First-principles data

a-InGaZnO4 (cooling rate 3 K/ps), O atom (bonded to 1 In, 1 Ga and 1 Zn; 3.18 Å from the defect) at an O vacancy (charge +2; the missing O was bonded to 3 In and 1 Zn; nearest metals In at 2.2 Å, In at 2.3 Å, In at 2.6 Å, Zn at 2.7 Å and Ga at 3.1 Å)
functional: r²SCAN
remark: not checked against measurements; a learned potential made the glass; without the cell's charged background, about 0.2 eV higher per unit of positive charge; with the core hole its sign may differ
initial-state ΔBE(O 1s) vs. the O mean in the defect-free film: -0.14 eV
initial-state O 1s core-level shift (CLS) from the same atom's binding energy in the pristine structure: 0.01 eV